Al(Me-AMD)(CH₃)₂ adsorbed on Al/Ir-terminated IrAl(110), Me-amd: N,N'-dimethylacetamidinate
functional: r²SCAN+rVV10//rev-vdW-DF2
remark: the same calculation in rev-vdW-DF2 missed its lab check
adsorption energy E_ads (negative = bound): -2.25 eV
formation energy relative to Al(s), CH₄(g), NH₃(g) and H₂(g): 3.01 eV

underdense amorphous InGaZnO₄ of density 4.75 g/cm³, In atom (neighbours O at 2.05, 2.10, 2.13, 2.13 and 2.25 Å; nearest metal Ga at 2.86 Å; 2.65 Å from the defect) at interstitial H (charge +1; as a hydroxyl; nearest metals In at 2.5 Å, In at 2.6 Å, In at 2.7 Å, Zn at 2.9 Å and Ga at 3.2 Å)
functional: r²SCAN ΔSCF
remark: not checked against measurements; a learned potential made the glass; without the cell's charged background, about 0.2 eV higher per unit of positive charge
core-electron binding energy shift ΔCEBE of In 3d from the In mean in the defect-free film: 0.71 eV

dried amorphous SiO₂ surface with strained, exposed Si and a free OH density of 1.4 nm⁻², C atom (bonded to 2 H, C and N; one of 2 alike) of intact adsorbed trimethyl(pyrrolidino)silane, surface coverage 0.69 nm⁻²
functional: r²SCAN+rVV10
remark: one small patch, and a learned potential made the glass; the surface is metastable, as it has a lower form
min. C-H bond distance: 1.08 Å
maximum C–H bond length: 1.09 Å
bond length d(C-C): 1.51 Å
length of the C–N bond: 1.52 Å
vertical position with respect to the top non-H surface atom prior to adsorption: 0.6 Å

In-Ga-O in the amorphous phase (In:Ga at. ratio 3:1), O atom (of a hydroxyl; neighbours Ga at 1.91 Å (which has 4 O), In at 2.22 Å (6 O), In at 2.27 Å (6 O); H at 0.994 Å; 0.99 Å from the defect) at interstitial H (charge +1; as a hydroxyl; nearest metals Ga at 2.3 Å, In at 2.6 Å, In at 2.8 Å, In at 3.0 Å and In at 3.0 Å)
functional: LAK with a full core hole on r²SCAN geometries
remark: such values missed their lab check; a learned potential made the glass
defect-induced shift of the same atom's O K-edge onset: 1.87 eV
defect-induced shift of the same atom's O K-edge absorption centroid: 1.18 eV

hafnium zirconate (HfZrO₄) in Pc, #7, migration of the B interstitial, an ordered alloy, path: the lowest for long-range travel along one line, charge -1
functional: PBEsol
remark: not checked against measurements
E_mig: 1.59 eV

*C₂H₅ → *CH₃ + *CH₂ on the Si-terminated (110) facet of Mo₃Si
functional: optB88-vdW//rev-vdW-DF2
remark: not checked against measurements
reaction energy with each species adsorbed separately: 0.30 eV

p(2×2)-O/Ir(111) (0.25 ML, fcc hollow), C atom (bonded to H and 2 C, and to Ir of the surface) of intact adsorbed hexafluoroacetylacetone (enol), surface coverage 0.98 nm⁻²
functional: r²SCAN ΔSCF on r²SCAN+rVV10 geometries
remark: not checked against measurements; a bond of the surface opens
core-level C 1s binding-energy shift (relative to C bonded to H and 2 C in gaseous Hhfac, after adding the adsorbate-free surface's work function): -2.09 eV
initial-state part of the C 1s shift (relative to C bonded to H and 2 C in gaseous Hhfac, after adding the adsorbate-free surface's work function): 0.72 eV
final-state (screening) part of the C 1s shift (relative to C bonded to H and 2 C in gaseous Hhfac, after adding the adsorbate-free surface's work function): -2.81 eV

tantalum disilicide (TaSi₂) in P6₂22, #180, Mo diffusion via vacancies, substitutional on the Ta site, paired with V_Ta
functional: r2SCAN
Bader charge on Mo at the saddle point: 0.28 e
magnetic moment of Mo at the transition state: 0.0 μB
relaxation volume at the saddle point: 1.0 Å³
minimum Mo-Si distance at the transition state: 2.57 Å
minimum Mo-Ta distance at the transition state: 3.27 Å

C₂H₆ on a Ge(100)-(2×1) slab whose dimer atoms each carry one H, non-dissociative adsorption, θ = 0.78 nm⁻²
functional: r²SCAN+rVV10
Bader charge on the adsorbate (net, positive for electron loss): -0.02 e
ΔE_vac on adsorption: -0.05 eV

B4 ZnO with 2.08% Se occupancy of the anion site, no applied stress or strain, Zn₄₈O₄₇Se cell, mono-domain
functional: PBEsol
remark: not checked against measurements; the gap is narrow, which makes responses unsure
elastic stiffness C11: 198 GPa
elastic stiffness C12: 121 GPa
elastic stiffness C13: 107 GPa
elastic stiffness C33: 213 GPa
elastic stiffness C44: 36 GPa

gaseous tris(isopropylcyclopentadienyl)lanthanum (La(iPrCp)3), C atom (bonded to 3 H and C; the higher in binding energy of 2 such; one of 2 alike), isolated molecule
functional: PBEsol ΔSCF on r²SCAN+rVV10 geometries
remark: its lab check passed, but lacked some of these elements
C 1s core-electron binding energy (CEBE) relative to vacuum after calibration to a single measured line: 290.33 eV
ΔBE(C 1s) vs. gas-phase CH₄ (reference C bonded to 4 H): -0.51 eV

rutile GeO2 in P42/mnm, vacancy on O's site, charge +2, no free-carrier scattering, 1e20 defects/cm³, averaged over directions
functional: HSE06 (partly with r²SCAN force constants) + T-matrix and Boltzmann transport
remark: the same calculation in r2SCAN missed its lab check on dopants that give free carriers; the defect's scattering is probably a little low; a lower structure may have been missed; this charge state may not be the stable one
thermal conductivity (lattice part, 200 K): 64.9 W/m·K
thermal conductivity (lattice part, 400 K): 30.6 W/m·K
thermal conductivity (lattice part, 600 K): 20.3 W/m·K

gaseous TiF4(SMe2), name: (dimethyl sulfide)tetrafluorotitanium
functional: ωB97M-V without VV10//ωB97X-D3(BJ)
magnitude of the dipole moment: 4.82 D

F-transfer step from adsorbed RhF₃ to the Rh(111) surface, RhF₃* → RhF₂* + F*
functional: rev-vdW-DF2
remark: this method puts whole depositions too far uphill
reaction energy with each species adsorbed separately: -0.05 eV

monoclinic (P21/c) Hf0.5Zr0.5O2 with Zn on 6.25% of the cation sites and compensating vacancies on 3.12% of the O sites, stress-free, one quasi-random Hf15Zr15Zn2O62 cell
functional: PBEsol
remark: not checked against measurements
mean electronic dielectric constant: 5.03

hydroxylated monoclinic HfO2(-111), with 2.3 terminal OH and 2.3 bridging OH per nm², band of the bend of OH bonded to two Hf (the lower in wavenumber of 2 such; one mode per cell) at the reacting site before the step OH* + aniline → NHPh* + H2O, 1.3 nm² cell
functional: PBEsol
remark: not checked against measurements
absolute IR intensity A per cell (E-field perpendicular to the surface): 25 km/mol

amorphous Si₃₆O₇₅H₆ cell representing SiO₂ with one OH per six silicon atoms, one HCl molecule, at one cell's limiting aperture, a ring window of 10 Si and 10 O atoms, centered 2.24 Å from the closest atom of the undeformed glass, nearest contact H–O 2.12 Å
functional: r²SCAN+rVV10
remark: the glass is a bond-switching model
distance covered in the barrier-crossing hop: 3.7 Å
Δr_max of the glass atoms (initial to final state of the jump): 1.0 Å
single-jump E_a from the less stable side (coarser settings): 0.37 eV
activation energy for that single hop out of the deeper well (coarser computational settings): 0.45 eV

the second transition state in the aqueous cleavage of the Si-N bond of Si(NH2)2(OH)-NHSiH3 (a cluster model of silicon nitride) by water (helped by HF), 3 further explicit waters, etchant at 1 mol/L, associative path; at this point: H transfer
functional: ωB97M-V/SMD//B3LYP-D4
Wiberg bond index of the Si–N bond to the leaving group: 0.76
IAO partial charge of the central Si: 1.76 e
partial charge on the leaving nitrogen from intrinsic atomic orbital analysis: -1.18 e

gas-phase reaction ZrCp2Me2 + HF → ZrCpMe2F + CpH
functional: CCSD(T)//PBE0-D3(BJ)
remark: not checked against measurements; the barrier from the reactants' complex may be much higher
enthalpy of activation at 298 K (one step, relative to separated reactants): 79.8 kJ/mol

initially bare wurtzite ZnO(101̄0) after substituting 2 Br for each of 6.0 O per nm², surface unit cell of 1.34 nm²
functional: r²SCAN+rVV10
valence band edge of the slab, referenced to the vacuum level: -6.41 eV
vacuum-aligned CBM energy of the slab: -5.79 eV

In-Ga-O in the amorphous phase (In:Ga at. ratio 2:1), In atom (bonded to 6 O; 3.06 Å from the defect) at interstitial H (charge -1; as H on metal; nearest metals In at 1.9 Å, Ga at 2.4 Å, In at 2.6 Å, Ga at 2.9 Å and In at 3.0 Å)
functional: HSE06 on r²SCAN geometries
remark: such values missed their lab check, which had only other elements; a learned potential made the glass; usually not the lowest form at this charge
¹¹⁵In quadrupolar coupling constant C_Q: -368 MHz

bare Ru(0001) slab, reaction CoCp(CO)2 → Co(C5H5)(CO)* + CO* (CoCp(CO)2 = dicarbonyl(cyclopentadienyl)cobalt) at a full inhibitor layer of acetylacetone (enol) (bound by Hacac → C5H7O2* + ½ H2; 2.5 per nm²), 1.57 nm² surface unit cell, gas-phase pressure of 10 Pa
functional: transition-state theory on rev-vdW-DF2//r²SCAN+rVV10
remark: not checked against measurements; from a constrained structure, not a true saddle; its electronic state is in doubt; the inhibitors move aside, over an unknown barrier; the top may be a constrained point on the way into the layer; with estimated vibrations
log10 of the first-order rate constant for reaction of the adsorbed species, in s⁻¹, at 250 °C: 3.0

clean (0001)-oriented α-Al₂O₃ surface, surface Al atom (bonded to 3 O, and to F of the adsorbate; 0.4 Å above the adsorbate-free surface's top heavy atom) beside intact adsorbed SiF4, surface coverage 0.73 nm⁻²
functional: r²SCAN ΔSCF on r²SCAN+rVV10 geometries
remark: its lab check passed, but had no case like this; partly dissociated, with a bond stretched by over 18%; its calibration, in a metal, may not carry over; a bond of the surface opens
E_B(Al 2p3/2) (adsorbate-free surface E_vac = 0, calibrated to one experimental line): 79.48 eV

gaseous VCl3(SMe)
functional: PBE0-D3(BJ)
magnitude of the dipole moment: 2.75 D
E(HOMO): -7.72 eV
calculated HOMO/LUMO gap, ΔE_H-L: 3.55 eV
zero-point vibrational correction: 113.8 kJ/mol
standard molar entropy S°_m(298 K): 423 J/(mol K)
harmonic frequency of the strongest IR band: 496 cm⁻¹